Computed values

crystal  symmetry  method  bulk modulus [GPa]
Hf-Bi compound HfBi2  Pnnm  r²SCAN+rVV10  80